DFT results

Calculations on interstitial Au in A-lanthanum sesquioxide (chemical potentials referenced to the elemental phases) with hybrid DFT (HSE06) (remark: a lower state may be missing; not checked against measurements) yield a defect formation energy at mid-gap of 4.36 eV, a thermodynamically stable charge state at E$_F$ = E$_{VBM}$ + E$_g$/2 of 1 e, a defect formation energy ΔH$_D$,q (q = +3, E$_F$ = E$_V$) of -1.15 eV, a defect formation energy ΔH$_D$,q (q = +1, E$_F$ = E$_V$) of 1.72 eV and a defect formation energy ΔH$_D$,q (q = -1, E$_F$ = E$_V$) of 7.56 eV.
Calculations on Er incorporated on the Al sublattice in ordered Ga$_{0.25}$Al$_{0.75}$P (space group #215) (ordered structure, atoms exchanged with the bulk elements) with rev-vdW-DF2 with HSE06 band edges (remark: the guest's 4f shell is frozen; not checked against measurements) yield a defect formation energy at mid-gap of 0.39 eV and a thermodynamically stable charge state at E$_F$ = E$_{VBM}$ + E$_g$/2 of 0.00 e.
With hybrid DFT (HSE06), we obtain for Cr incorporated on the B sublattice in h-boron nitride (space group #194) (chemical potentials referenced to the elemental phases) (remark: a hybrid suits this metal reservoir poorly; not checked against measurements) a defect formation energy at mid-gap of 4.74 eV, a thermodynamically stable charge state at E$_F$ = E$_{VBM}$ + E$_g$/2 of 0.00 e, a defect formation energy ΔH$_D$,q (q = +1, E$_F$ = E$_V$) of 2.86 eV, a defect formation energy ΔH$_D$,q (q = 0, E$_F$ = E$_V$) of 4.74 eV and a defect formation energy ΔH$_D$,q (q = -1, E$_F$ = E$_V$) of 9.07 eV.
Calculations on Au incorporated on the Al sublattice in CuAu-I Ga$_{0.5}$Al$_{0.5}$As (ordered structure, atoms exchanged with the bulk elements) with r2SCAN with HSE06 band edges (remark: not checked against measurements) yield a defect formation energy at mid-gap of 2.62 eV and a thermodynamically stable charge state at E$_F$ = E$_{VBM}$ + E$_g$/2 of -1 e.
Calculations on C incorporated on the Ti sublattice in rutile (titanium(IV) oxide) (chemical potentials referenced to the elemental phases) with r2SCAN with HSE06 band edges (remark: not checked against measurements) yield a defect formation energy at mid-gap of 7.19 eV and a thermodynamically stable charge state at E$_F$ = E$_{VBM}$ + E$_g$/2 of 0.00 e.
Calculations on Pb incorporated on the Ge sublattice in zinc-blende Ge$_{0.5}$Si$_{0.5}$ (chemical potentials referenced to the elemental phases) with hybrid DFT (HSE06) (remark: not checked against measurements) yield a defect formation energy at mid-gap of 1.31 eV, a thermodynamically stable charge state at E$_F$ = E$_{VBM}$ + E$_g$/2 of 0.00 e and a defect formation energy ΔH$_D$,q (q = 0, E$_F$ = E$_V$) of 1.31 eV.
With rev-vdW-DF2 with HSE06 band edges, we obtain for Cr on Ba's site in tetragonal BaTiO3 (space group P4mm) (with the pure elements as reservoirs) (remark: the perfect host is probably unstable at 0 K; not checked against measurements) a defect formation energy at mid-gap of 3.49 eV and a thermodynamically stable charge state at E$_F$ = E$_{VBM}$ + E$_g$/2 of 3 e.
Calculations on P incorporated on the Hf sublattice in ordered Hf$_{0.5}$Zr$_{0.5}$O$_2$ (space group #2) (ordered structure, atoms exchanged with the bulk elements) with r2SCAN with HSE06 band edges (remark: not checked against measurements) yield a defect formation energy at mid-gap of 6.63 eV and a thermodynamically stable charge state at E$_F$ = E$_{VBM}$ + E$_g$/2 of 1 e.
Calculations on interstitial Li in t-tellurium (chemical potentials referenced to the elemental phases) with hybrid DFT (HSE06) (remark: an unsure finite-size correction; a lower state may be missing; not checked against measurements) yield a defect formation energy at mid-gap of -0.89 eV, a thermodynamically stable charge state at E$_F$ = E$_{VBM}$ + E$_g$/2 of 1 e and a defect formation energy ΔH$_D$,q (q = +1, E$_F$ = E$_V$) of -1.25 eV.
Calculations on interstitial N in hafnium(IV) oxide (space group #29) (chemical potentials referenced to the elemental phases) with r2SCAN with HSE06 band edges (remark: a lower state may be missing; not checked against measurements) yield a defect formation energy at mid-gap of 4.28 eV and a thermodynamically stable charge state at E$_F$ = E$_{VBM}$ + E$_g$/2 of -1 e.
Calculations on C on Te's site in α-GeTe (space group R3m) (with the pure elements as reservoirs) with r2SCAN+rVV10 with HSE06 band edges (remark: not checked against measurements) yield a defect formation energy at mid-gap of 2.99 eV and a thermodynamically stable charge state at E$_F$ = E$_{VBM}$ + E$_g$/2 of -2 e.
With r2SCAN with HSE06 band edges, we obtain for Na incorporated on the Al sublattice in ordered Ga$_{0.125}$Al$_{0.875}$N (space group #8) (atomically ordered alloy, substitution at the 2a Wyckoff site, 4 neighbouring N atoms, average site–N distance 1.90 Å, atoms exchanged with the pure elements) (remark: a lower state may be missing; not converged with the cell's size; not checked against measurements) a defect formation energy at mid-gap of 5.74 eV and a thermodynamically stable charge state at E$_F$ = E$_{VBM}$ + E$_g$/2 of -2 e.
With r2SCAN with HSE06 band edges, we obtain for Li incorporated on the Zr sublattice in t-zirconium(IV) oxide (dopant-favourable growth limit, (Δμ_Li, Δμ_Zr) = (-2.75, -8.96) eV with respect to the elements) (remark: not checked against measurements) a defect formation energy at mid-gap of 0.56 eV.
With rev-vdW-DF2 with HSE06 band edges, we obtain for interstitial Ni in germanium-I (chemical potentials referenced to the elemental phases) (remark: an unsure finite-size correction; a lower state may be missing; not checked against measurements) a defect formation energy at mid-gap of 1.38 eV and a thermodynamically stable charge state at E$_F$ = E$_{VBM}$ + E$_g$/2 of 0.00 e.
Calculations on interstitial Si in monoclinic diarsenic triselenide (space group #14) (chemical potentials referenced to the elemental phases) with rev-vdW-DF2 with HSE06 band edges (remark: a lower state may be missing; not checked against measurements) yield a defect formation energy at mid-gap of 0.53 eV and a thermodynamically stable charge state at E$_F$ = E$_{VBM}$ + E$_g$/2 of 0.00 e.
Calculations on substitutional F in diamond cubic elemental silicon (space group #227) (chemical potentials referenced to the elemental phases) with r2SCAN with HSE06 band edges (remark: not checked against measurements) yield a defect formation energy at mid-gap of -0.17 eV and a thermodynamically stable charge state at E$_F$ = E$_{VBM}$ + E$_g$/2 of 0.00 e.
With rev-vdW-DF2 with HSE06 band edges, we obtain for Cu incorporated on the Pb sublattice in ordered PbZr$_{0.5}$Ti$_{0.5}$O$_3$ (space group #160) (3a site, 9-fold coordinated by O, average neighbour distance 2.77 Å, with elemental reservoirs) (remark: not checked against measurements) a defect formation energy at mid-gap of 1.99 eV and a thermodynamically stable charge state at E$_F$ = E$_{VBM}$ + E$_g$/2 of -1 e.
Calculations on P on O's site in alpha-Al2O3 (space group R-3c) (with the pure elements as reservoirs) with rev-vdW-DF2 with HSE06 band edges (remark: not checked against measurements) yield a defect formation energy at mid-gap of 11.13 eV and a thermodynamically stable charge state at E$_F$ = E$_{VBM}$ + E$_g$/2 of 0.00 e.
Calculations on B incorporated on the Zn sublattice in inverse spinel dizinc stannate (space group #91) (4a site, 6-fold coordinated by O, average neighbour distance 2.13 Å, with elemental reservoirs) with r2SCAN with HSE06 band edges (remark: not checked against measurements) yield a defect formation energy at mid-gap of -1.58 eV and a thermodynamically stable charge state at E$_F$ = E$_{VBM}$ + E$_g$/2 of 1 e.
With r2SCAN with HSE06 band edges, we obtain for interstitial Na in alpha-quartz SiO2 (space group P3221) (with the pure elements as reservoirs) (remark: a lower state may be missing; not checked against measurements) a defect formation energy at mid-gap of -1.12 eV and a thermodynamically stable charge state at E$_F$ = E$_{VBM}$ + E$_g$/2 of 1 e.
With rev-vdW-DF2 with HSE06 band edges, we obtain for As incorporated on the O sublattice in ceria (ceric oxide) (space group #225) (chemical potentials referenced to the elemental phases) (remark: an unsure finite-size correction; not checked against measurements) a defect formation energy at mid-gap of 4.97 eV and a thermodynamically stable charge state at E$_F$ = E$_{VBM}$ + E$_g$/2 of 5 e.
Calculations on interstitial H in α-aluminium trifluoride (space group #167) (chemical potentials referenced to the elemental phases) with rev-vdW-DF2 with HSE06 band edges (remark: not checked against measurements) yield a defect formation energy at mid-gap of 1.15 eV and a thermodynamically stable charge state at E$_F$ = E$_{VBM}$ + E$_g$/2 of 1 e.
Calculations on Sn incorporated on the Mo sublattice in 2H-moly disulfide (chemical potentials referenced to the elemental phases) with rev-vdW-DF2 with HSE06 band edges (remark: not checked against measurements) yield a defect formation energy at mid-gap of 4.80 eV and a thermodynamically stable charge state at E$_F$ = E$_{VBM}$ + E$_g$/2 of -1 e.
Calculations on interstitial Au in zinc-blende indium monophosphide (chemical potentials referenced to the elemental phases) with r2SCAN+rVV10 with HSE06 band edges (remark: a lower state may be missing; not checked against measurements) yield a defect formation energy at mid-gap of 1.77 eV and a thermodynamically stable charge state at E$_F$ = E$_{VBM}$ + E$_g$/2 of 1 e.
Calculations on Mg incorporated on the Cd sublattice in wurtzite cadmium(II) selenide (space group #186) (chemical potentials referenced to the elemental phases) with hybrid DFT (HSE06) (remark: not checked against measurements) yield a defect formation energy at mid-gap of -1.33 eV, a thermodynamically stable charge state at E$_F$ = E$_{VBM}$ + E$_g$/2 of 0.00 e and a defect formation energy ΔH$_D$,q (q = 0, E$_F$ = E$_V$) of -1.33 eV.
Calculations on Ru on Hf's site in 1T-HfS2 (space group P-3m1) (with the pure elements as reservoirs) with r2SCAN+rVV10 with HSE06 band edges (remark: not checked against measurements) yield a defect formation energy at mid-gap of 5.01 eV and a thermodynamically stable charge state at E$_F$ = E$_{VBM}$ + E$_g$/2 of -1 e.
Calculations on Al incorporated on the Ga sublattice in IGZO (space group #160) (chemical potentials referenced to the elemental phases) with rev-vdW-DF2 with HSE06 band edges (remark: not checked against measurements) yield a defect formation energy at mid-gap of -2.93 eV and a thermodynamically stable charge state at E$_F$ = E$_{VBM}$ + E$_g$/2 of 0.00 e.
With r2SCAN with HSE06 band edges, we obtain for I incorporated on the As sublattice in zinc-blende aluminium arsenide (chemical potentials referenced to the elemental phases) (remark: not converged with the cell's size; not checked against measurements) a defect formation energy at mid-gap of 1.95 eV and a thermodynamically stable charge state at E$_F$ = E$_{VBM}$ + E$_g$/2 of 2 e.
With hybrid DFT (HSE06), we obtain for interstitial Cu in trigonal yttrium oxide fluoride (chemical potentials referenced to the elemental phases) (remark: a lower state may be missing; not checked against measurements) a defect formation energy at mid-gap of 2.94 eV, a thermodynamically stable charge state at E$_F$ = E$_{VBM}$ + E$_g$/2 of 1 e, a defect formation energy ΔH$_D$,q (q = +3, E$_F$ = E$_V$) of -2.43 eV, a defect formation energy ΔH$_D$,q (q = +2, E$_F$ = E$_V$) of -2.08 eV, a defect formation energy ΔH$_D$,q (q = +1, E$_F$ = E$_V$) of -0.38 eV and a defect formation energy ΔH$_D$,q (q = -1, E$_F$ = E$_V$) of 10.61 eV.
Calculations on Cr incorporated on the Si sublattice in sinoite (disilicon dinitride oxide) (chemical potentials referenced to the elemental phases) with r2SCAN with HSE06 band edges (remark: not checked against measurements) yield a defect formation energy at mid-gap of 3.06 eV and a thermodynamically stable charge state at E$_F$ = E$_{VBM}$ + E$_g$/2 of 0.00 e.
With r2SCAN with HSE06 band edges, we obtain for Ti on Ge's site in rutile GeO2 (space group P42/mnm) (with the pure elements as reservoirs) (remark: not checked against measurements) a defect formation energy at mid-gap of -4.16 eV and a thermodynamically stable charge state at E$_F$ = E$_{VBM}$ + E$_g$/2 of 0.00 e.
With rev-vdW-DF2 with HSE06 band edges, we obtain for interstitial W in 3C-carborundum (space group #216) (chemical potentials referenced to the elemental phases) (remark: a lower state may be missing; not checked against measurements) a defect formation energy at mid-gap of 9.87 eV and a thermodynamically stable charge state at E$_F$ = E$_{VBM}$ + E$_g$/2 of 1 e.